Computed values

crystal, symmetry, functional, result, experimental value
rhombohedral magnesium zirconium nitride (Mg2Zr2N3), R-3m, r²SCAN+rVV10, density 4.92 g/cc; energy relative to competing phases 87 meV per atom; E_coh per atom 5.74 eV atom⁻¹; D(EF) 0.26 per eV per atom, -
orthorhombic platinum gallium silicide (PtGaSi), Cmce, r2SCAN, density 10.14 g/cc; energy relative to competing phases 52 meV per atom; E_coh per atom 4.91 eV atom⁻¹; D(EF) 0.24 per eV per atom, -
tetragonal Ge2IrO6, P4_2/mnm, r2SCAN, density 8.14 g/cc; energy relative to competing phases 52 meV per atom; E_coh per atom 5.02 eV atom⁻¹, -
NiSi2, Fm-3m, r2SCAN, density 4.89 g/cc; energy relative to competing phases -29 meV per atom; E_coh per atom 5.01 eV atom⁻¹; D(EF) 0.27 per eV per atom, "density 4.83 g/cm³ (cubic, 298 K)"
orthorhombic Pt3Ge2Sb, Cmcm, r²SCAN+rVV10, density 12.96 g/cc; E_coh per atom 5.26 eV atom⁻¹; D(EF) 0.405 per eV per atom, -
orthorhombic CuCdMnPtO6, Pmmm, r²SCAN+rVV10, density 8.09 g/cc; energy relative to competing phases 19 meV per atom; E_coh per atom 4.49 eV atom⁻¹, -
triclinic nickel palladium phosphide (NiPdP4), P-1, r²SCAN+rVV10, density 5.13 g/cc; energy relative to competing phases 27 meV per atom; E_coh per atom 4.37 eV atom⁻¹, -
orthorhombic barium ruthenium hydride (Ba4RuH10), Cmmm, r2SCAN, density 4.41 g/cc; energy relative to competing phases 57 meV per atom; E_coh per atom 3.12 eV atom⁻¹, -
cubic MgCd intermetallic, Pm-3m, r2SCAN, density 5.45 g/cc; E_coh per atom 1.48 eV atom⁻¹; D(EF) 0.313 per eV per atom, -
hexagonal WMn2 intermetallic, P6_3/mmc, r2SCAN, density 12.35 g/cc; energy relative to competing phases 104 meV per atom; E_coh per atom 4.70 eV atom⁻¹; D(EF) 0.68 per eV per atom, -
Bi2ZrO4Cl2, I4/mmm, r2SCAN, density 7.19 g/cc; energy relative to competing phases 57 meV per atom; E_coh per atom 4.82 eV atom⁻¹, -
Ti3N2S2, R-3m, r2SCAN, density 4.20 g/cc; energy relative to competing phases 122 meV per atom; E_coh per atom 5.84 eV atom⁻¹; D(EF) 0.38 per eV per atom, -
CuTe2, Pa-3, rev-vdW-DF2, density 7.32 g/cc; D(EF) 0.576 per eV per atom, -
monoclinic Cs2MgGeTe4, C2, r²SCAN+rVV10, density 4.45 g/cc; energy relative to competing phases 8 meV per atom; E_coh per atom 3.06 eV atom⁻¹, -
rhombohedral CuBe4O4F, R-3m, r²SCAN+U, density 3.90 g/cc; energy relative to competing phases 11 meV per atom, -
rhombohedral Cs2AlTiO3N, R3, r2SCAN, density 4.56 g/cc; energy relative to competing phases 39 meV per atom; E_coh per atom 5.22 eV atom⁻¹, -
tetragonal MnAl2O4 (manganese(II) aluminate), P4_122, r²SCAN+U, density 4.19 g/cc; energy relative to competing phases 74 meV per atom, "MnAl2O4 (galaxite, Fd-3m): density 4.077 g/cm³"
wurtzite-derived Mg2SbN3, Cmc21, r2SCAN, density 4.35 g/cc; energy relative to competing phases -14 meV per atom; E_coh per atom 3.92 eV atom⁻¹, -
monoclinic lithium tin sulfide (Li2Sn2S3), C2/m, r²SCAN+rVV10, density 3.87 g/cc; energy relative to competing phases 45 meV per atom; E_coh per atom 3.67 eV atom⁻¹, -
rhombohedral thallium yttrium sulfide (TlYS2), R-3m, r2SCAN, density 5.66 g/cc; energy relative to competing phases -35 meV per atom; E_coh per atom 4.76 eV atom⁻¹, -
hexagonal Sc2MoTc3 intermetallic, P6_3/mmc, r2SCAN, density 7.76 g/cc; energy relative to competing phases -7 meV per atom; E_coh per atom 5.67 eV atom⁻¹; D(EF) 0.71 per eV per atom, -
tetragonal magnesium cadmium zinc arsenide (MgCdZnAs2), I4_1/acd, r²SCAN+rVV10, density 5.12 g/cc; energy relative to competing phases 25 meV per atom; E_coh per atom 2.56 eV atom⁻¹, -
NaMgScTeSe2, R-3m, r2SCAN, density 4.02 g/cc; energy relative to competing phases 36 meV per atom; E_coh per atom 3.90 eV atom⁻¹, -
trigonal sodium strontium copper antimonide (NaSrCu2Sb2), P-3m1, r²SCAN+rVV10, density 5.38 g/cc; D(EF) 0.244 per eV per atom, -